First-principles data

According to r²SCAN, the B_Si-In_Si associate in Si (charge state 0) (remark: such values missed their lab check; the ground state's spin is unsure; one k-point can split like atoms by about 0.3 eV; the frozen core may make Si's shifts 10 to 20% too large) has an initial-state Si 2p binding-energy shift from the perfect crystal (one atom 2.6 Å from the defect's centre, the lower in value of 2 sorts there) of -0.03 eV, an initial-state Si 2p binding-energy shift from the perfect crystal (mean over 2 atoms 2.6 Å from the defect's centre, the higher in value of 2 sorts there) of 0.03 eV, an initial-state Si 2p binding-energy shift from the perfect crystal (one atom 3.2 Å from the defect's centre, the lower in value of 2 sorts there) of -0.49 eV, an initial-state Si 2p binding-energy shift from the perfect crystal (mean over 2 atoms 3.2 Å from the defect's centre, the higher in value of 2 sorts there) of -0.42 eV, an initial-state Si 2p binding-energy shift from the perfect crystal (mean over 5 atoms 3.9 Å from the defect's centre) of -0.04 eV and an initial-state Si 2p binding-energy shift from the perfect crystal (mean over 5 atoms 4.2 Å from the defect's centre) of -0.16 eV.